Calculated properties

[RPBE//r2SCAN+rVV10] bare α-quartz SiO2(0001), dangling bonds closed as Si–O–Si bridges, etch step (*O)3SiF + HF(g) + H2O(g) → (*O)2SiF2 + *OH + H2O(g) (HF breaking the Si-O back bond, with H2O as the proton's relay; once the site has reacted with 1 HF), 1.44 nm² cell (remark: not checked against measurements; a better way to the gas may need less): desorption energy of the gaseous product = 0.12 eV